Computed values

When Pt₂Si₃ in P6₃/mmc, No. 194 (under 8 GPa pressure) is calculated with HSE06, the density of states within about 0.2 eV of the Fermi level is 0.197 states/eV per atom.
When HgCaGe in P6₃/mmc, No. 194 is calculated with LDA, the density of states within about 0.2 eV of the Fermi level is 0.177 states/eV per atom.
We ran OFR2 on iron tetraboride in Pnnm, No. 58 (ε_[010] = +2%, uniaxial) and found that its density of states within about 0.2 eV of the Fermi level is 0.350 states/eV per atom, its energy relative to the unstrained cell is 5.708 meV/atom and its uniaxial stress, positive in tension is 12.95 GPa.
When cubic perovskite SrNbO3 in Pm-3m is calculated with HSE06, the density of states within about 0.2 eV of the Fermi level is 0.170 states/eV per atom.
When VSCl in C2/m, No. 12 is calculated with LDA (remark: doubtful: the average over energy may be far from the value at the Fermi level itself, and can even change the other way), the density of states within about 0.2 eV of the Fermi level is 0.668 states/eV per atom.
We ran HSE06 on BeSn2ZnTe4 in C2/m and found that its density of states within about 0.2 eV of the Fermi level is 0.192 states/eV per atom.
When AgCu₇ in P-6m2, No. 187 ((10-10) biaxial strain, ε∥ = +1.5%, ε⊥ = 0) is calculated with PBEsol+D3, the density of states within about 0.2 eV of the Fermi level is 0.331 states/eV per atom.
When Si₂C₃ in Imma, No. 74 ((010) biaxial strain, ε∥ = +2.4%, ε⊥ = 0) is calculated with MS1 (remark: doubtful: the k-mesh, or the interpolation on it, may be too coarse), the density of states within about 0.2 eV of the Fermi level is 0.212 states/eV per atom.